1. NiAuSn2 (space group Pmmn), (010) surface, 9.0 Å film: r2SCAN meta-GGA density of states within about 0.2 eV of the Fermi level 0.503 states/eV per atom